{"formula": "amorphous HfO2 with 6.7 OH per nm²", "case": "tetrakis(tert-butoxo)hafnium adsorbed, 2.39 nm² cell", "xc": "transition-state theory on ωB97M-V//r2SCAN+rVV10", "remark": "not checked against measurements; one patch of a glass that a learned potential made", "Ea(molecular desorption, 250 °C) in the Arrhenius rate law [eV]": 2.59, "log10 k_des (k_des in s⁻¹) for desorption of the intact molecule at 150 °C": -5.5, "log10 k_des (k_des in s⁻¹) for desorption of the intact molecule at 250 °C": 0.4, "log10 k_des (k_des in s⁻¹) for desorption of the intact molecule at 350 °C": 4.4, "log10 k_des (k_des in s⁻¹) for desorption of the intact molecule at 450 °C": 7.3}
{"formula": "a-SiO2 (4.1 OH/nm²)", "case": "HfI4 adsorbed on a full inhibitor layer of butylphosphonic acid (bound by BuPO3H2 + OH* → PC4H10O3* + H2O; 3.4 per nm²), 1.45 nm² of surface per supercell", "xc": "transition-state theory on HSE06-D3(BJ)//r2SCAN+rVV10", "remark": "not checked against measurements; one patch of a glass that a learned potential made; the slab has a lower form; with estimated vibrations", "Ea(molecular desorption, 250 °C) in the Arrhenius rate law [eV]": 2.02, "log10 k_des (k_des in s⁻¹) for desorption of the intact molecule at 150 °C": -6.2, "log10 k_des (k_des in s⁻¹) for desorption of the intact molecule at 250 °C": -1.5, "log10 k_des (k_des in s⁻¹) for desorption of the intact molecule at 350 °C": 1.6}
{"formula": "a-Al2O3 (7.2 OH/nm²)", "case": "Mo(CO)6 adsorbed on a full inhibitor layer of acetic acid (bound by AcOH + OH* → C2H3O2* + H2O; 5.4 per nm²), less one molecule per cell,, 1.11 nm² of surface per supercell", "xc": "transition-state theory on rev-vdW-DF2//r2SCAN+rVV10", "remark": "not checked against measurements; one patch of a glass that a learned potential made; the reference layer relaxed to a lower form; the slab has a lower form; with estimated vibrations", "Ea(molecular desorption, 250 °C) in the Arrhenius rate law [eV]": 0.45, "log10 k_des (k_des in s⁻¹) for desorption of the intact molecule at 150 °C": 11.1, "log10 k_des (k_des in s⁻¹) for desorption of the intact molecule at 250 °C": 12.1, "log10 k_des (k_des in s⁻¹) for desorption of the intact molecule at 350 °C": 12.8}
{"formula": "amorphous Si3N4 with surface densities of 4.3 NH2 and 4.3 NH per nm²", "case": "MoO2Cl2 adsorbed on a full inhibitor layer of 1,2-ethanedithiol (bound by ethanedithiol + NH2* → C2H5S2* + NH3; 3.4 per nm²), 1.16 nm² of surface per supercell", "xc": "transition-state theory on HSE06-D3(BJ)//r2SCAN+rVV10", "remark": "not checked against measurements; one patch of a glass that a learned potential made; the reference layer relaxed to a lower form; the slab has a lower form; with estimated vibrations", "Ea(molecular desorption, 400 °C) in the Arrhenius rate law [eV]": 0.68, "log10 k_des (k_des in s⁻¹) for desorption of the intact molecule at 250 °C": 11.2, "log10 k_des (k_des in s⁻¹) for desorption of the intact molecule at 400 °C": 12.7}
{"formula": "clean (0001) facet of Ru", "case": "(1,3-cyclohexadiene)(p-cymene)ruthenium adsorbed on a full inhibitor layer of bis(dimethylamino)dimethylsilane (bound by SiMe2(NMe2)2 → SiC6H17N2* + ½ H2; 1.9 per nm²), less one molecule per cell,, 1.57 nm² of surface per supercell", "xc": "transition-state theory on rev-vdW-DF2//r2SCAN+rVV10", "remark": "not checked against measurements; it binds more strongly between the inhibitors; rates may be too high at low temperature; with estimated vibrations", "Ea(molecular desorption, 250 °C) in the Arrhenius rate law [eV]": 1.10, "log10 k_des (k_des in s⁻¹) for desorption of the intact molecule at 150 °C": 5.9, "log10 k_des (k_des in s⁻¹) for desorption of the intact molecule at 250 °C": 8.4, "log10 k_des (k_des in s⁻¹) for desorption of the intact molecule at 350 °C": 10.1}
{"formula": "clean (110) facet of W", "case": "HfCl4 adsorbed on a full inhibitor layer of methanesulfonic acid (bound by MeSO3H → CH3SO3* + ½ H2; 6.1 per nm²), less one molecule per cell,, 1.48 nm² of surface per supercell", "xc": "transition-state theory on optB88-vdW//r2SCAN+rVV10", "remark": "not checked against measurements; with estimated vibrations", "Ea(molecular desorption, 250 °C) in the Arrhenius rate law [eV]": 1.19, "log10 k_des (k_des in s⁻¹) for desorption of the intact molecule at 150 °C": 3.6, "log10 k_des (k_des in s⁻¹) for desorption of the intact molecule at 250 °C": 6.4, "log10 k_des (k_des in s⁻¹) for desorption of the intact molecule at 350 °C": 8.2}
{"formula": "clean (110) facet of Mo", "case": "tricarbonyl(cycloheptatriene)molybdenum adsorbed on a full inhibitor layer of acetylacetone (enol) (bound by Hacac → C5H7O2* + ½ H2; 3.3 per nm²), less one molecule per cell,, 1.54 nm² of surface per supercell", "xc": "transition-state theory on rev-vdW-DF2//r2SCAN+rVV10", "remark": "not checked against measurements; with estimated vibrations", "Ea(molecular desorption, 250 °C) in the Arrhenius rate law [eV]": 1.26, "log10 k_des (k_des in s⁻¹) for desorption of the intact molecule at 150 °C": 5.7, "log10 k_des (k_des in s⁻¹) for desorption of the intact molecule at 250 °C": 8.6, "log10 k_des (k_des in s⁻¹) for desorption of the intact molecule at 350 °C": 10.6}